First-principles data

Crystal  Theory  Remark  Result
Ni(111)/Ca-terminated CaZrO₃(010) (orthorhombic perovskite structure)  r²SCAN+rVV10 with HSE06 band edges  -  electron barrier 2.29 eV
crystalline Zr3NbN4 on amorphous ZrO2 with 4.5 O/nm² between them  r²SCAN with HSE06 band edges  a learned potential made the glass; doubtful  hole barrier 3.57 eV
full-Heusler Co₂FeAl(100)/defect chalcopyrite ZnAl₂Se₄(100) interface  r²SCAN+rVV10  -  shortest distance across 2.26 Å; interface dipole -1.65 eV
P63/mmc InSe(0001) on Ia-3 Dy2O3(110)  r²SCAN+rVV10 with HSE06 band edges  4f levels left out  valence offset (film less substrate) 0.67 eV; conduction offset (film less substrate) -3.70 eV